DFT results

Compound  Symmetry  System  Functional  Remark  Diffusion activation energy at the equilibrium vacancy concentration under Zr-rich conditions [eV]  Diffusion activation energy at the equilibrium vacancy concentration under B-rich conditions [eV]
ZrB2  P6/mmm  Ru migration by the vacancy mechanism, on Zr's site, paired with a vacancy of Zr, rich limits set by the pure elements or spontaneous vacancies, ignoring other compounds  RPBE on r2SCAN geometries  the same calculation in r2SCAN missed its lab check; may not be converged with the cell's size; an upper bound; diffusion in real samples may be far faster  9.32  6.33